{"formula": "lanthanum monoselenide", "case": "(110) thin film, about 8 Å thick, with Y for the outermost La", "xc": "GGA-PBEsol", "density of states within about 0.2 eV of the Fermi level [states/eV per atom]": 0.595}
{"formula": "Ni4GeSi", "sg": "Pmn21", "case": "(100) surface, 5.6 Å film", "xc": "GGA-PBEsol", "density of states within about 0.2 eV of the Fermi level [states/eV per atom]": 0.661}
{"formula": "hexagonal MoN2V", "sg": "P-6m2", "case": "(11-20) surface, 5.6 Å film", "xc": "r²SCAN", "density of states within about 0.2 eV of the Fermi level [states/eV per atom]": 0.609}
{"formula": "tetragonal palladium diarsenide", "sg": "I4/mmm", "case": "two-dimensional crystal, 1 layer", "xc": "rev-vdW-DF2", "remark": "doubtful", "density of states within about 0.2 eV of the Fermi level [states/eV per atom]": 0.214}
{"formula": "monoclinic HfSe4W", "sg": "Cm", "case": "two-dimensional crystal, 2 layers", "xc": "optB88-vdW", "density of states within about 0.2 eV of the Fermi level [states/eV per atom]": 0.586}
{"formula": "orthorhombic CdLa2Si", "sg": "Amm2", "case": "(010) surface, 9.1 Å film", "xc": "DFT-LDA", "density of states within about 0.2 eV of the Fermi level [states/eV per atom]": 1.143}
{"formula": "rhombohedral CHf2O", "sg": "R-3m", "case": "(10-10) surface, 5.6 Å film", "xc": "r²SCAN", "density of states within about 0.2 eV of the Fermi level [states/eV per atom]": 0.399}
{"formula": "monoclinic ordered Ta0.5Nb0.5C", "sg": "C2/m", "case": "(100) surface, 4.4 Å film", "xc": "GGA-PBEsol", "density of states within about 0.2 eV of the Fermi level [states/eV per atom]": 0.332}
{"formula": "MoCo2B4", "sg": "Immm", "case": "(001) surface, 6.2 Å film", "xc": "r²SCAN", "density of states within about 0.2 eV of the Fermi level [states/eV per atom]": 0.580}
{"formula": "rhombohedral GePb", "sg": "R-3m", "xc": "GGA-PBE", "density of states within about 0.2 eV of the Fermi level [states/eV per atom]": 0.427, "mean Fermi velocity [10⁵ m/s]": 10.79}
{"formula": "orthorhombic Ge2NiPd", "sg": "Pmc2_1", "case": "(010) surface, 18.0 Å film", "xc": "GGA-PBEsol", "density of states within about 0.2 eV of the Fermi level [states/eV per atom]": 0.406}
{"formula": "tetragonal AsFe2I", "sg": "P4mm", "case": "two-dimensional crystal, 1 layer", "xc": "DFT-LDA", "density of states within about 0.2 eV of the Fermi level [states/eV per atom]": 0.590, "spin polarisation near the Fermi level [%]": -18.82, "largest spin moment on one atom [μB]": 2.656}
{"formula": "B2 CoFe", "sg": "Pm-3m", "case": "(110) surface, 11.9 Å film", "xc": "GGA-PBE", "density of states within about 0.2 eV of the Fermi level [states/eV per atom]": 0.664, "spin polarisation near the Fermi level [%]": -52.58, "largest spin moment on one atom [μB]": 2.840}
{"formula": "cubic cobalt", "sg": "Fm-3m", "case": "(001) surface, 19.1 Å film", "xc": "r²SCAN", "density of states within about 0.2 eV of the Fermi level [states/eV per atom]": 0.671, "spin polarisation near the Fermi level [%]": -63.27, "largest spin moment on one atom [μB]": 2.004}
{"formula": "rhombohedral Al2CuS4", "sg": "R3m", "case": "two-dimensional crystal, 2 layers", "xc": "vdW-DF-cx", "density of states within about 0.2 eV of the Fermi level [states/eV per atom]": 0.332}
{"formula": "L10 PtZn", "sg": "P4/mmm", "case": "(110) surface, 6.1 Å film", "xc": "GGA-PBE", "remark": "doubtful", "density of states within about 0.2 eV of the Fermi level [states/eV per atom]": 0.349}
{"formula": "cubic zirconium monogermanide", "sg": "Fm-3m", "xc": "DFT-LDA", "density of states within about 0.2 eV of the Fermi level [states/eV per atom]": 0.251, "mean Fermi velocity [10⁵ m/s]": 4.688}
{"formula": "AgAu", "case": "(11-20) thin film, about 9 Å thick ({110} on the underlying cubic axes), with Zn for the outermost Ag", "xc": "DFT-LDA", "density of states within about 0.2 eV of the Fermi level [states/eV per atom]": 0.294}
{"formula": "rock salt scandium phosphide", "sg": "Fm-3m", "case": "(110) surface, 9.3 Å film", "xc": "DFT-LDA", "density of states within about 0.2 eV of the Fermi level [states/eV per atom]": 0.337}
{"formula": "tetragonal CuSi2Zr", "sg": "P4/nmm", "case": "(100) surface, 5.5 Å film", "xc": "GGA-PBEsol", "density of states within about 0.2 eV of the Fermi level [states/eV per atom]": 0.543}
{"formula": "hexagonal LaY", "sg": "P-6m2", "case": "(11-20) surface, 10.7 Å film", "xc": "DFT-LDA", "density of states within about 0.2 eV of the Fermi level [states/eV per atom]": 1.609}
{"formula": "Ge2Si2TaW", "case": "(100) thin film, about 8 Å thick (on the ordered crystal's own axes)", "xc": "PW91", "density of states within about 0.2 eV of the Fermi level [states/eV per atom]": 0.682}
{"formula": "Ti2SiGe", "sg": "C2/m", "case": "(100) surface, 6.5 Å film", "xc": "DFT-LDA", "density of states within about 0.2 eV of the Fermi level [states/eV per atom]": 0.698}
{"formula": "GeIn2Te4", "sg": "R-3m", "case": "sheet, 2 layers", "xc": "LDA (VWN)", "remark": "doubtful: the result may owe much to the strain of another method's geometry", "density of states within about 0.2 eV of the Fermi level [states/eV per atom]": 0.251}
{"formula": "CNbTa", "case": "(11-20) thin film, about 9 Å thick, with V for the outermost Ta", "xc": "GGA-PBEsol", "density of states within about 0.2 eV of the Fermi level [states/eV per atom]": 0.611, "spin polarisation near the Fermi level [%]": 24.38, "largest spin moment on one atom [μB]": 0.449}
{"formula": "Pd4Se", "sg": "P-421c", "case": "(001) surface, 8.5 Å film", "xc": "DFT-LDA", "density of states within about 0.2 eV of the Fermi level [states/eV per atom]": 0.760}
{"formula": "δ′-niobium nitride", "case": "(10-10) surface, 10.2 Å film", "xc": "rVV10", "density of states within about 0.2 eV of the Fermi level [states/eV per atom]": 0.533}
{"formula": "CuSe", "sg": "P4/nmm", "case": "sheet, 4 layers", "xc": "PBE+D3(BJ)", "density of states within about 0.2 eV of the Fermi level [states/eV per atom]": 0.682}
{"formula": "trigonal N3Nb2", "sg": "P-3m1", "case": "(10-10) surface, 5.2 Å film", "xc": "r²SCAN", "remark": "doubtful", "density of states within about 0.2 eV of the Fermi level [states/eV per atom]": 0.132}
{"formula": "rutile vanadium dioxide", "xc": "RPBE", "density of states within about 0.2 eV of the Fermi level [states/eV per atom]": 0.508, "spin polarisation near the Fermi level [%]": 98.61, "largest spin moment on one atom [μB]": 1.060}
{"formula": "Si5C2Ge3", "sg": "I-4m2", "case": "(100) surface, 3.6 Å film", "xc": "optB88-vdW", "density of states within about 0.2 eV of the Fermi level [states/eV per atom]": 0.191}
{"formula": "monoclinic HfSe2SnTe2", "sg": "Pm", "xc": "optB88-vdW", "density of states within about 0.2 eV of the Fermi level [states/eV per atom]": 0.269}